Calculated properties

Task: estimate the r2SCAN meta-GGA result for InAuLa$_2$ (space group P4/mmm).
Answer: volume 29 Å³/atom